bare Ge(001) slab with the (2×1) reconstruction, band of the Ge-P stretch of PH2 bonded to Ge (one mode per cell) at the reacting site after the step PH3(g) → PH2* + H* (at the two atoms of one dimer (bare Ge and bare Ge)), 2.6 nm² cell | r²SCAN+rVV10 (remark: the product may have lower forms) | bond length averaged over the stretching bonds: 2.341 angstrom | Cartesian interatomic force constant along the bond: 8.3 eV/Å²
HZO (space group No. 7), Sc replacing Hf neighboring an interstitial H atom (Sc$_\text{Hf}$–H$_\text{i}$), polar orthorhombic phase, Hf and Zr in alternate (001) planes, charge -1, spin 1/2, about C1 symmetry, nucleus: Zr with 7 O at 2.04 to 2.29 Å, 3.55 Å from the atom with the most spin | r²SCAN on HSE06 geometries (remark: hardly checked against measurements for such a metal; this charge is never the stable one; the orbital term is left out, and may be large; the isotropic part lacks core polarization; in a test radical the isotropic part was over 25% off the all-electron value) | axial hyperfine parameter b of ⁹¹Zr (defined by A∥ = a + 2b): -0.58 MHz